Simulation summary

Calculations on AsIn3P2 (space group P3m1) with GFN1-xTB (tight binding) yield a volume of 27.0 Å³/atom.